{"formula": "near-interfacial V_O in an amorphous HfO2/In3GaZn2O8 bilayer, both layers amorphous", "case": "site with 2 Hf, 1 In and 1 Zn neighbors in amorphous HfO2, 0.4 Å away from interface 1", "xc": "HSE", "remark": "one site in one model; this method missed its lab check", "115In isotropic hyperfine interaction at the main spin-bearing atom, charge state +1 [MHz]": 3485.7}
{"formula": "near-interfacial V_O in an amorphous HfO2/InGa3Zn2O8 bilayer, both layers amorphous", "case": "4.0 Å from interface 2 in a-InGa3Zn2O8, coordinated by 1 Ga and 3 In", "xc": "HSE", "remark": "one site in one model; the defect moves or rebonds away from this site; this method missed its lab check", "115In isotropic hyperfine interaction at the main spin-bearing atom, charge state +1 [MHz]": 4372.2}
{"formula": "an O vacancy with added 2 H near the interface of amorphous Al2O3 on bixbyite In2O3(001)", "case": "4.7 Å into the bixbyite In2O3 from interface 1", "xc": "HSE", "remark": "one site in one model; the passivant doesn't stay bonded at the defect; this method missed its lab check", "115In isotropic hyperfine interaction at the main spin-bearing atom, charge state +3 [MHz]": 1052.2}
{"formula": "missing O atom near the interface of amorphous SiO2 with amorphous InGaZnO4, atomistic model 2", "case": "site with 1 Ga, 2 In and 1 Zn neighbors in amorphous InGaZnO4, 2.1 Å away from interface 2", "xc": "HSE", "remark": "one site in one model; a charge may be bound only by the small cell; this method missed its lab check", "115In isotropic hyperfine interaction at the main spin-bearing atom, charge state +1 [MHz]": 1441.2}